Computed values

hexagonal Ca2Ag7Al12 [P-6] was studied in r2SCAN, where its shortest Ag–Al distance equals 2.60 Å and its shortest Ca–Ag distance equals 3.18 Å.

triclinic NaMo2O2(PO4)(P2O7) [P-1] was studied in r2SCAN+U, where its shortest P–O distance equals 1.49 Å, its shortest Mo–O distance equals 1.67 Å and its shortest Na–O distance equals 2.39 Å.

Within r2SCAN+U, Li2ZnCoF6 [R3] is found to have a shortest Li–F distance of 1.92 Å, a shortest Zn–F distance of 1.99 Å and a shortest Co–F distance of 2.01 Å.

Within r2SCAN, tetragonal Ta2Co5ZnB2 [P4/mbm] is found to have a shortest Co–B distance of 2.05 Å, a shortest Co–Zn distance of 2.47 Å and a shortest Ta–B distance of 2.47 Å.

Within r2SCAN+rVV10, monoclinic C4H4MnN8O2 [P21/c] is found to have a shortest C–H distance of 1.08 Å, a N–N nearest-neighbor distance of 1.17 Å, a shortest O–N distance of 1.30 Å and a shortest Mn–O distance of 2.12 Å.

Within r2SCAN+rVV10, orthorhombic Cs2Na2TiTe4 [C222] is found to have a shortest Ti–Te distance of 2.63 Å, a shortest Na–Te distance of 3.00 Å and a shortest Cs–Te distance of 3.92 Å.

In3O3N [R-3m] was studied in r2SCAN, where its shortest In–N distance equals 2.10 Å and its shortest In–O distance equals 2.12 Å.

Bi2NiMnO6 [R3] was studied in r2SCAN+U, where its shortest Mn–O distance equals 1.91 Å, its shortest Ni–O distance equals 2.02 Å and its shortest Bi–O distance equals 2.32 Å.

Within r2SCAN, Ta5Nb5W2 [C2/m] is found to have a shortest Nb–W distance of 2.78 Å, a shortest Ta–Nb distance of 2.79 Å and a shortest Ta–W distance of 2.79 Å.

Within r2SCAN+rVV10, Cs2LaPrS4 [P2/m] is found to have a shortest Pr–S distance of 2.89 Å, a shortest La–S distance of 2.91 Å and a shortest Cs–S distance of 3.50 Å.

Within r2SCAN, triclinic Cu2NiPSe4 [P1] is found to have a shortest P–Se distance of 2.28 Å, a shortest Ni–Se distance of 2.29 Å and a shortest Cu–Se distance of 2.37 Å.

Within r2SCAN, orthorhombic La2GeS5 [Pbam] is found to have a shortest Ge–S distance of 2.40 Å and a shortest La–S distance of 2.83 Å.

Within r2SCAN, orthorhombic CuSeS [Pmn21] is found to have a shortest Se–S distance of 2.19 Å and a shortest Cu–S distance of 2.43 Å.

tetragonal YZr2Al2 [P4/mbm] was studied in r2SCAN, where its Al–Al nearest-neighbor distance equals 2.65 Å, its shortest Zr–Al distance equals 2.89 Å and its shortest Y–Al distance equals 3.19 Å.

monoclinic BaAu2In2 [C2/m] was studied in r2SCAN, where its shortest Au–In distance equals 2.80 Å and its shortest Ba–Au distance equals 3.44 Å.

triclinic C9H7FO2S [P-1] was studied in r2SCAN+rVV10, where its shortest C–H distance equals 1.07 Å, its C–C nearest-neighbor distance equals 1.20 Å, its shortest C–F distance equals 1.34 Å and its shortest O–S distance equals 1.45 Å.

Within r2SCAN+rVV10, rhombohedral BaSrPBr [R3m] is found to have a shortest Sr–P distance of 3.03 Å, a shortest Ba–P distance of 3.13 Å and a shortest Sr–Br distance of 3.34 Å.

VNi12Al3 [P4/mmm] was studied in r2SCAN, where its Ni–Ni nearest-neighbor distance equals 2.46 Å, its shortest V–Ni distance equals 2.46 Å and its shortest Ni–Al distance equals 2.48 Å.

Within r2SCAN+rVV10, Tl3YSb2Te6 [C2/m] is found to have a shortest Sb–Te distance of 3.07 Å, a shortest Y–Te distance of 3.08 Å and a shortest Tl–Te distance of 3.40 Å.

orthorhombic Ca6InSi2 [Immm] was studied in r2SCAN, where its Si–Si nearest-neighbor distance equals 2.43 Å, its shortest Ca–Si distance equals 3.01 Å and its shortest Ca–In distance equals 3.32 Å.

hexagonal Mg5Pt [P-62m] was studied in r2SCAN, where its Mg–Mg nearest-neighbor distance equals 2.82 Å and its shortest Mg–Pt distance equals 2.88 Å.

Within r2SCAN, cubic Ra2ThTiO6 [Fm-3m] is found to have a shortest Ti–O distance of 2.00 Å, a shortest Th–O distance of 2.31 Å and a shortest Ra–O distance of 3.04 Å.

triclinic C13H15ClMoO3 [P-1] was studied in r2SCAN+rVV10, where its shortest H–C distance equals 1.09 Å, its shortest C–O distance equals 1.15 Å, its C–C nearest-neighbor distance equals 1.42 Å, its shortest Mo–C distance equals 1.97 Å and its shortest Mo–Cl distance equals 2.52 Å.

Within r2SCAN+rVV10, trigonal RbSrSbCl6 [P312] is found to have a shortest Sb–Cl distance of 2.67 Å, a shortest Sr–Cl distance of 2.88 Å and a shortest Rb–Cl distance of 3.24 Å.